DFT results

Q: What does HSE06 give for a Nb$_{Hf}$ center in 1T-HfS$_{2}$ (remark: less sure for a partly filled d or f shell; this method missed its lab check)?
A: The (0/+1) level relative to the valence band maximum is 0.99 eV, the (0/+1) level's depth below the conduction band minimum is 0.84 eV, the (−1/0) level relative to the valence band maximum is 1.43 eV and the (−1/0) level's depth below the conduction band minimum is 0.40 eV.

Q: What does HSE06 at r²SCAN's lattice give for interstitial O in monoclinic HfO2 (P21/c) (charge -2, C1 symmetry)?
A: The interatomic distance d_O–Hf from the defect O, averaged over 2 adjacent Hf atoms is 2.088 Å.

Task: estimate the B2GP-PLYP-D3(BJ)//ωB97X-D3(BJ) result for the gas-phase dissociative electron attachment e⁻ + ZnEt(OSiH3) → Zn(OSiH3) + C2H5⁻ (remark: not checked against measurements).
Answer: thermochemical onset at 0 K 3.29 eV

Task: estimate the optB88-vdW//r²SCAN+rVV10 result for the reaction O-H* + MoCl5 → O-MoCl4* + HCl at a full inhibitor layer of CF3COOH (bound by CF3COOH + OH* → C2O2F3* + H2O; 3.4 per nm²), less one molecule per cell, on amorphous SiO2 with 4.1 OH per nm² (1.45 nm² cell) (remark: not checked against measurements; one patch of a glass that a learned potential made; the slab has a lower form).
Answer: transition-state level, with the zero of energy at the separated reactants 0.19 eV, transition-state energy relative to the adsorbed state 1.08 eV, shift of the transition-state energy by the inhibitor, inhibited less uninhibited surface, each at its best site 0.81 eV, reaction energy with the products still adsorbed, referenced to the separated reactants -0.14 eV and reaction energy from the separated reactants to the separated products -0.19 eV

Task: estimate the rev-vdW-DF2 result for Hf(NEtMe)4 adsorbed on TiN(111), with a full layer of O in the places of the next N (molecular adsorption, coverage 0.68 nm⁻²) (remark: not checked against measurements; an idealized termination; a bond of the surface opens).
Answer: E$_{ads}$ (negative for stable adsorption) -1.80 eV

Q: What does harmonic transition-state theory on r²SCAN+rVV10//rev-vdW-DF2 give for the reaction HI* + F* → HF* + I* on Ru(0001) precovered with 11.8 O per nm² (simulation cell of 1.02 nm² in the surface plane) (remark: the same calculation in rev-vdW-DF2 missed its lab check on clean surfaces' barriers; the barrier may be too low, as DFT didn't follow the whole path; DFT didn't follow the whole path)?
A: The log10 of the site-normalized forward rate constant in s⁻¹ at unit coverages, 200 °C is 4.6, the log10 of the site-normalized forward rate constant in s⁻¹ at unit coverages, 300 °C is 6.0, the log10 of the site-normalized forward rate constant in s⁻¹ at unit coverages, 400 °C is 7.0 and the log10 k$_{b}$ (s⁻¹ per site, unit coverages) at 300 °C is -5.6.

Q: What does r²SCAN+rVV10//rev-vdW-DF2 give for MoOBr$_{2}$ adsorbed on the Mo/N-terminated (001) surface of β-Mo$_{2}$N (remark: the same calculation in rev-vdW-DF2 missed its lab check; some starts fell apart, so it may be short-lived)?
A: The adsorption energy (negative values indicate binding) is -5.04 eV and the ΔE$_{f}$ [Mo(s), HBr(g), H$_{2}$O(g), H$_{2}$(g) reference] is -4.25 eV.

Q: What does LAK on r²SCAN geometries give for an O atom (bonded to 2 In and 1 Ga; 3.68 Å from the defect) at an O vacancy holding one H (charge -1; as H on metal; the missing O was bonded to 1 Ga and 3 Zn; nearest metals Zn at 2.0 Å, Ga at 2.0 Å, In at 2.1 Å, Zn at 2.8 Å and Ga at 2.9 Å) in amorphous InGaZnO$_{4}$ quenched at 3 K/ps (remark: such values missed their lab check; a learned potential made the glass; metals trap two of the electrons, and in HSE06 such forms are almost never as stable as charge +1)?
A: The ¹⁷O C_Q is 2.23 MHz.